Task: estimate the at 0 K, PBEsol result for Zr2AcKO6 [Cm, #8].
Answer: maximum r_ij^S 8.59 pm/V, max. n³r^S 91.1 pm/V and largest clamped electro-optic figure of merit n³r/ε with ε along the field 2.84 pm/V

Q: What does at 0 K, r2SCAN give for o-phosphorus pentoxide?
A: The maximum r_ij^S is 1.52 pm/V, the largest clamped electro-optic figure of merit n³r/ε with ε along the field is 1.11 pm/V and the constant-strain EO figure of merit n³r in the most favorable direction is 5.7 pm/V.

Task: estimate the at 0 K, the Pockels tensor result for AuBiO2 [R-3m, #166].
Answer: maximum r_ij^S 0.00 pm/V, maximum clamped electro-optic figure of merit n³r/ε (ε along the field) 0.00 pm/V and max. n³r^S 0.00 pm/V

Q: What does at 0 K, r2SCAN give for CaMoO3F2 [Cc]?
A: The maximum r_ij^S is 29.25 pm/V, the max. n³r^S is 197.1 pm/V and the maximum clamped electro-optic figure of merit n³r/ε (ε along the field) is 14.15 pm/V.

Q: What does at 0 K, the Pockels tensor give for BaZn3V2O10H2 [R-3m, #166]?
A: The maximum r_ij^S is 0.00 pm/V, the largest clamped electro-optic figure of merit n³r/ε with ε along the field is 0.00 pm/V and the constant-strain EO figure of merit n³r in the most favorable direction is 0.0 pm/V.

Q: What does at 0 K, r2SCAN give for chalcopyrite zinc silicon arsenide [I-42d, #122]?
A: The maximum r_ij^S is 2.94 pm/V, the constant-strain EO figure of merit n³r in the most favorable direction is 107.6 pm/V and the largest clamped electro-optic figure of merit n³r/ε with ε along the field is 8.52 pm/V.

Task: estimate the at 0 K, r2SCAN+rVV10 result for WVLiO6 [R3, #146].
Answer: maximum r_ij^S 29.36 pm/V, constant-strain EO figure of merit n³r in the most favorable direction 376.3 pm/V and largest clamped electro-optic figure of merit n³r/ε with ε along the field 19.73 pm/V

Task: estimate the at 0 K, r2SCAN result for KZnCO3F [P-6c2, #188].
Answer: maximum r_ij^S 0.98 pm/V, largest clamped electro-optic figure of merit n³r/ε with ε along the field 0.64 pm/V and constant-strain EO figure of merit n³r in the most favorable direction 4.1 pm/V

Task: estimate the at 0 K, r2SCAN result for NaLiW2N2F8 [P1].
Answer: maximum r_ij^S 18.03 pm/V, constant-strain EO figure of merit n³r in the most favorable direction 114.9 pm/V and largest clamped electro-optic figure of merit n³r/ε with ε along the field 13.16 pm/V

Task: estimate the at 0 K, the Pockels tensor result for WNbK3O7 [P21/m, #11].
Answer: maximum r_ij^S 0.00 pm/V, maximum clamped electro-optic figure of merit n³r/ε (ε along the field) 0.00 pm/V and max. n³r^S 0.00 pm/V

Q: What does at 0 K, the Pockels tensor give for CdPbOCl2 [P21/c, #14]?
A: The maximum r_ij^S is 0.00 pm/V, the maximum clamped electro-optic figure of merit n³r/ε (ε along the field) is 0.00 pm/V and the max. n³r^S is 0.00 pm/V.

Q: What does at 0 K, r2SCAN+rVV10 give for wurtzite gallium arsenide?
A: The maximum r_ij^S is 2.59 pm/V, the max. n³r^S is 97.2 pm/V and the maximum clamped electro-optic figure of merit n³r/ε (ε along the field) is 7.36 pm/V.